First-principles data

1. CuNi3Sn2 (Immm), (001) surface, d_slab = 19.1 Å: PBE surface energy γ 0.8 J/m²
2. rock-salt MgS (Fm-3m), As_S, 1/27 substitution: MS2 M_tot per cell 1 μB, maximum atom-resolved spin moment 0.285 μB
3. Nb2CN (P-6m2), (11-20) surface, d_slab = 8.9 Å: PBEsol average nearest-neighbor distance 2.138 Å, slab thickness between the outermost nuclei 7.255 Å, shortest nearest-neighbor distance 2.022 Å
4. spinel Sc2ZnS4: LDA theoretical band gap 0.3 eV; vs observed: band gap = 2.1 eV (spinel)
5. MgO (F-43m), (110) surface, d_slab = 6.5 Å: MS2 (remark: doubtful: it includes the strain energy of another functional's geometry) surface energy γ 1.5 J/m²; vs observed: MgO (Fm-3m): mean surface energy = 1 J/m² (298 K)
6. WMoN2 (R3): PET-OMat-S (machine-learned potential) ΔEf -0.4 eV per atom
7. MoSn2S6 (R-3): LDA volume per atom 20 Å3/atom
8. CdMnTe2 (R3m), (11-20) surface, d_slab = 4.6 Å: PBE (remark: not the ground state) average nearest-neighbor distance 2.706 Å, slab thickness between the outermost nuclei 2.899 Å, shortest nearest-neighbor distance 2.673 Å
9. Au2In3Sn (R3m), (11-20) surface, 9.3 Å film: PBE workfunction 4.0 eV
10. NaSi (C2/c), Sb_Si (site 1 of 2), 1/16 substitution: PBEsol (remark: doubtful) energy of substitution 0.3 eV
11. B6P5N (Cm), neutral Va_P (site 3 of 3), 36-site supercell: PBE0 (remark: doubtful: the run may have ended in a false, metastable or unconverged electronic or spin state) theoretical max. energy gap near EF 1.030 eV, theoretical electronic gap between occupied and empty levels 0.000 eV, M_tot per cell 0.500 μB, maximum atom-resolved spin moment 0.199 μB
12. GeSi7 (R3), neutral Ge_i, Si-rich case, periodic cell with 32 atoms: vdW-DF (remark: doubtful: it includes the strain energy of another functional's geometry) formation energy 2.2 eV
13. BiSbSe2I2 (P21/m), free-standing 2D crystal, 1 monolayer: PBE+D3(BJ) CBM effective mass 0.27 m_e
14. NaCl-type InTe, (001) surface, d_slab = 12.3 Å: PBEsol average nearest-neighbor distance 3.008 Å, slab thickness between the outermost nuclei 9.816 Å, shortest nearest-neighbor distance 2.973 Å
15. CuAg3Br4 (P-43m): GFN1-xTB (tight binding) isotropic aggregate VP 3.161 km s⁻¹, vt (polycrystal) 1.145 km s⁻¹, θD from the mean sound velocity 125.0 K
16. CdI2, Ga_Cd in a sheet, 1/12 substitution: BLYP+D3(BJ) E_vac − E_CBM 5.0 eV
17. VOBr (Pmmn), free-standing 2D crystal, 1 monolayer: r²SCAN+rVV10 maximum atom-resolved spin moment 1.517 μB
18. HfTiS2Se2 (P-3m1): PBE+D3(BJ) ΔEf -1.3 eV per atom
19. InFe3O4Cl4, free-standing 2D crystal: PBE (remark: not the ground state) maximum atom-resolved spin moment 3.644 μB
20. In2GaN3 (P3m1), neutral Ga vacancy (site 1 of 2), 36-atom cell: PBEsol average outward displacement of the defect's nearest neighbors 0.562 Å, largest atomic shift in the host crystal 0.650 Å
21. MoGeSi (I4mm): PET-OMat-S (machine-learned potential) bulk modulus 175 GPa
22. orthorhombic BaI2, (001) surface, d_slab = 5.4 Å: rSCAN E_vac − E_CBM 2.5 eV
23. ScInN2, (11-20) surface slab, approx. thickness: 8 Å, orientation: {110} (parent cubic basis), substitution: Sb for outermost N: HSE06 (remark: doubtful: this k-mesh is coarse for a metal) workfunction 4.0 eV
24. TiMnGa2 (Pmmm), (110) surface, d_slab = 8.8 Å: LDA net spin moment 0.5 μ_B/atom
25. half-Heusler TaFeSb (F-43m): MACE-MPA-0 (machine-learned potential) ΔEf -0.2 eV per atom
26. MnCoF4 (Cmm2), S substituting for F (next to 2 Co and 1 Mn), 1 in 16: PBE unit-cell parameter a 6.819 Å, cell length b 6.966 Å, lattice parameter c 3.290 Å, average distance from the dopant site to its 3 nearest neighbors 2.182 Å, ΔV/V (per-atom volumes) 2.171 %
27. HfTiN (Pmn21): SevenNet-l3i5 (machine-learned potential) lowest optical phonon frequency at Γ (imaginary shown as negative) 78.43 cm-1
28. ZrSeS, free-standing 2D crystal: r2SCAN (remark: doubtful) E_vac − E_CBM 5.1 eV
29. ZrTi (P-3m1): optB86b-vdW density of states N(E) averaged over approximately EF ± 0.2 eV 1.044 states/eV per atom, mean Fermi speed 2.485 10⁵ m/s
30. HgZnTe2 (P3m1), neutral Va_Te (site 3 of 6), 36-site supercell: PBE+D3(BJ) theoretical electronic gap between occupied and empty levels 0.174 eV
31. WSiC2 (R3m), (11-20) surface, d_slab = 6.2 Å: WC (remark: doubtful: the gap is so narrow that the bands may be crossed or inverted) theoretical minimum direct band gap 0.288 eV
32. HfTiSi2 (Pmc21): LDA density of states N(E) averaged over approximately EF ± 0.4 eV 0.350 states/eV per atom